Simulation summary

Ga2Sr (space group P6/mmm, No. 191), +1.6% uniaxial strain along [1-100]
functional: DFT (LDA)
minimum optical phonon frequency ω_min at the Γ point (imaginary modes negative): 74.83 1/cm

ZnHgTe2 (space group P-4m2, No. 115), +1.5% biaxial strain in the (110) plane
functional: DFT-PBE
minimum optical phonon frequency ω_min at the Γ point (imaginary modes negative): 31.76 1/cm